Simulation summary

Si(111), with one H on each top Si atom, etch step (*Si)3Si• + XeF2(g) → (*Si)3SiF + XeF(g) (the dangling bond taking F from XeF2), 1.15 nm² cell | r²SCAN+rVV10 (remark: its k-points omit Γ, so the gap may be too wide) | highest occupied level of the slab relative to the vacuum level before reaction -5.06 eV | pre-reaction lowest unoccupied energy level of the slab with respect to vacuum -3.96 eV
initially bare monoclinic HfO₂ (-111) surface at a HBr coverage of 0.8 nm⁻², in-plane supercell area: 1.31 nm2 | HSE06//r²SCAN+rVV10 | highest occupied state of the slab relative to the vacuum level -7.41 eV | E_LUMO − E_vac of the slab -2.08 eV
SnO₂(110) (rutile, P4_2/mnm, clean surface), etch step HBr(g) → Br (on 1 Sn) + H (on 1 O) (HBr splitting its H-Br bond, starting over Sn and O), lateral cell size: 1.29 nm² | r²SCAN+rVV10 (remark: sensitive to the slab's thickness) | highest occupied level of the slab relative to the vacuum level before reaction -7.83 eV | pre-reaction lowest unoccupied energy level of the slab with respect to vacuum -6.43 eV | outward supercell dipole with surface-bound products minus that of the starting surface 0.02 e Å
Si0.5Ge0.5(100)-(2×1), with one H on each dimer atom, etch step (*Ge)(*GeH)(*Si)SiH + HF(g) → (*Ge)(*GeH)SiHF + *SiH (HF breaking the Si-Si back bond), at the Si that starts bonded to H at 1.49, Si at 2.36, Ge at 2.40 and Ge at 2.45 Å, whose 2.36 Å bond breaks, 1.22 nm² cell | r²SCAN+rVV10 (remark: its k-points omit Γ, so the gap may be too wide; one random arrangement of the alloy) | highest occupied level of the slab relative to the vacuum level before reaction -5.06 eV | pre-reaction lowest unoccupied energy level of the slab with respect to vacuum -3.38 eV
amorphous Si2N2O with 1.7 NH2, 3.4 OH and 3.4 NH per nm², etch step (*NH)(*O)SiF2 + HF(g) + HF(g) → (*O)SiF3···*NH2 + HF(g) (HF adding across the Si-N back bond, with a second HF as the proton's relay; once the site has reacted with 1 HF), at the Si that starts bonded to F at 1.58, F at 1.60, O at 1.62 and N at 1.68 Å, 1.18 nm² cell | r²SCAN+rVV10 (remark: its edge-sharing tetrahedra may be unusually reactive; one patch of a glass that a learned potential made; one site of one small amorphous model; the surface is metastable, as it has a lower form) | position of the slab's highest occupied electronic level after the step and loss of any gaseous product (vacuum level set to zero) -5.98 eV | E_LUMO of the reacted slab (E_vac = 0, any gas product removed) -1.55 eV | Δμ per cell along the outward normal (final minus initial surface, any gaseous product removed) -0.33 e Å
amorphous Si₃N₄ terminated with 4.3 F atoms and 4.3 NH groups per nm², etch step (*N)2SiF2 + HF(g) + NH3(g) → (*N)SiF3 + *NH + NH3(g) (HF breaking the Si-N back bond, with NH3 as the proton's relay; once the site has reacted with 1 HF), at the Si atom initially bonded to two F (1.58, 1.58 Å) and two N (1.72, 1.74 Å), 1.72 Å bond cleaved, 1.16 nm² surface cell | r²SCAN+rVV10 (remark: its edge-sharing tetrahedra may be unusually reactive; one patch of a glass that a learned potential made; one site of one small amorphous model; the surface is metastable, as it has a lower form) | position of the slab's highest occupied electronic level after the step and loss of any gaseous product (vacuum level set to zero) -6.07 eV | E_LUMO of the reacted slab (E_vac = 0, any gas product removed) -1.87 eV | Δμ per cell along the outward normal (final minus initial surface, any gaseous product removed) 0.13 e Å
a-SiO₂ (4.1 OH/nm²), etch step (*O)3SiF + MeOH(g) → (*O)2SiF(OCH3) + *OH (MeOH breaking the Si-O back bond), Si site with initial bond lengths Si-F 1.58 Å and Si-O 1.60, 1.61, 1.63 Å, breaking the 1.63 Å bond, 1.45 nm² cell | r²SCAN+rVV10 (remark: one patch of a glass that a learned potential made; one site of one small amorphous model; the reference surface relaxed to a lower form; the surface is metastable, as it has a lower form) | highest occupied level of the slab relative to the vacuum level before reaction -8.31 eV | pre-reaction lowest unoccupied energy level of the slab with respect to vacuum -2.09 eV | change in outward dipole moment per cell from the initial surface to the transition state 0.09 e Å
H-terminated Ge(111) (one H per surface Ge atom), etch step (*Ge)3GeH + HBr(g) → (*Ge)3GeBr + H2(g) (HBr replacing H), lateral cell size: 1.25 nm² | r²SCAN+rVV10 (remark: its k-points omit Γ, so the gap may be too wide) | highest occupied level of the slab relative to the vacuum level before reaction -4.69 eV | pre-reaction lowest unoccupied energy level of the slab with respect to vacuum -3.20 eV | position of the slab's highest occupied electronic level after the step and loss of any gaseous product (vacuum level set to zero) -4.98 eV